Computed values

Within r2SCAN meta-GGA, Rh$_{5}$Sn$_{3}$ (space group Cmmm, #65) (-1.2% equibiaxial strain in (001)) is found to have a largest Rh–ligand distance in the first coordination shell of 3.117 Å and an ε$_{⊥}$ (normal to the (001) plane) of 1.198 %. Within MVS, Ca$_{3}$CdO$_{4}$ (space group Pmmm, #47) is found to have an electron band mass of 0.38 m0. Within DFT (PBEsol), NbCo$_{4}$Al (space group F$\bar{4}$3m, #216) is found to have a volume of 11.8 A^3/atom. Within DFT (PBEsol), MnFeCo$_{3}$Pt$_{3}$ (space group P4mm, #99) is found to have a volume of 12.6 A^3/atom. Within rVV10, Mn$_{2}$CoS$_{2}$O$_{4}$ (space group Cm, #8) (+1.6% strain along the [010] axis, no transverse cell relaxation) is found to have a density of states within about 0.2 eV of the Fermi energy of 0.406 states/eV per atom, a spin polarisation near the Fermi level of 89.95 %, a maximum atom-resolved spin moment of 2.632 Bohr magnetons, a strain energy E$_{s}$ of 1.474 meV/atom and a longitudinal stress in uniaxial tension (+) or compression (−) of 2.428 GPa. Ta$_{2}$Co$_{2}$SiGe (space group Pm, #6) was studied in HSE06 hybrid DFT, where its calculated bandgap energy equals 0.00 eV. Within DFT (PBEsol), AgInAl$_{5}$ (space group P4/mmm, #123) is found to have a formation energy from the elements of 0.11 eV atom⁻¹. La3RuIn (space group Fmmm) was studied in r2SCAN meta-GGA, where its formation energy from the elements equals -0.45 eV atom⁻¹. FeSCl (space group C2/m, #12) was studied in rev-vdW-DF2, where its magnetic moment per atom equals 0.35 Bohr magnetons per atom. Within DFT (PBEsol), MnRhCu$_{6}$ (space group Fmmm, #69) is found to have a density of states within about 0.2 eV of the Fermi energy of 0.473 states/eV per atom, a spin polarisation near the Fermi level of -29.25 % and a maximum atom-resolved spin moment of 3.599 Bohr magnetons. RhCu$_{6}$Pt (space group P$\bar{6}$m2, #187) was studied in PET-OMat-S (machine-learned potential), where its lowest optical-branch frequency at the BZ center (negative for an imaginary mode) equals 82.82 cm^-1. Within r2SCAN+D3(BJ), C$_{10}$H$_{8}$BrN$_{3}$O$_{2}$ (space group P2$_{1}$/m, #11) (under biaxial strain of +2% in the (001) plane, other dimensions fixed) is found to have a calculated minimum direct energy gap of 2.628 eV.